| formula | system | method | remark | initial-state ΔBE(O 1s) vs. the O mean in the defect-free film [eV] | initial-state chemical shift of the O 1s XPS binding energy from the same atom's defect-free value [eV] |
|---|---|---|---|---|---|
| low-density amorphous InGaZnO<sub>4</sub> (4.75 g/cm³) | O atom (bonded to 1 In and 2 Ga; 2.56 Å from the defect) at interstitial H (charge -1; as H on metal; nearest metals In at 1.9 Å, Zn at 1.9 Å, In at 2.3 Å, Ga at 3.1 Å and In at 3.3 Å) | DFT (r2SCAN) | not checked against measurements; a learned potential made the glass; usually not the lowest form at this charge; includes a lasting rearrangement of the glass; without the cell's charged background, about 0.2 eV higher per unit of positive charge; with the core hole its sign may differ | -0.39 | -0.26 |